| Compound | Space group | System | Functional | Remark | Result |
|---|---|---|---|---|---|
| Ti$_{5}$MnRh$_{6}$ | #10 | neutral Ti monovacancy (next to 8 Rh and 4 Ti), periodic cell with 24 atoms | r2SCAN | - | electronic density of states near the Fermi level (within about 0.4 eV) 0.685 states/eV per atom; spin polarization near E$_{F}$ -3.96 %; net spin magnetisation per cell 9.037 μB; maximum local spin moment 4.101 μB |
| Cd$_{5}$ZnS$_{4}$Se$_{2}$ | #8 | neutral Cd monovacancy (site 4 of 5), periodic cell with 24 atoms | HSE06 | - | computed maximum bandgap in the neighbourhood of the Fermi energy 1.613 eV; computed highest occupied to lowest unoccupied eigenvalue gap 0.000 eV; maximum local spin moment 0.334 μB |
| Mo$_{2}$SnSe$_{6}$ | #8 | - | BEEF-vdW | - | electronic density of states near the Fermi level (within about 0.4 eV) 0.329 states/eV per atom |
| Bi$_{2}$Ge$_{3}$O$_{9}$ | #176 | Ru on the Ge site, site fraction 1/6 | OFR2 | - | computed highest occupied to lowest unoccupied eigenvalue gap 1.070 eV |
| LiNi$_{2}$P$_{2}$ | #139 | Cd on the Li site, site fraction 1/5 | rMGGAC | - | electronic density of states near the Fermi level (within about 0.4 eV) 0.474 states/eV per atom |
| InGa$_{3}$Se$_{4}$ | - | neutral In monovacancy in a sheet, periodic cell with 32 atoms | r²SCAN+rVV10 | doubtful | valence band maximum below the vacuum level 6.02 eV |
| La$_{6}$AuGa | #12 | Zn on the Ga site, site fraction 1/4 | r2SCAN | doubtful: the cells may differ in a second way, such as a distortion that only some of them made, so their differences needn't come from the stated change | cell length a 7.693 angstrom; length of lattice vector b 7.701 angstrom; length of lattice vector c 9.382 angstrom; average distance from the dopant site to its 8 nearest neighbors 3.226 angstrom; per-atom volume change ΔV/V$_{0}$ 1.980 % |
| Sc$_{3}$RuGa$_{2}$AlZn$_{2}$ | #38 | - | r2SCAN | - | shear sound speed (polycrystalline) 2.791 km s⁻¹; Debye temperature derived from elastic moduli 358.5 K |
| Ti4C3O | Cmmm | - | HSE06 | - | electronic density of states near the Fermi level (within about 0.4 eV) 0.245 states/eV per atom |
| PbBiVO5 | P-1 | neutral Bi vacancy, 32-atom cell | DD-r²SCANH | doubtful | computed maximum bandgap in the neighbourhood of the Fermi energy 1.744 eV |
| CoO$_{8}$Cl$_{2}$ | - | Br on the Cl site in a sheet, site fraction 1/6 | HSE12s | doubtful | valence band maximum below the vacuum level 10.22 eV |
| Na3ScF6 | P21/c | (001) surface, 4.1 Å film | LDA | doubtful: it includes the strain energy of another functional's geometry | surface energy per unit area 0.63 J m⁻² |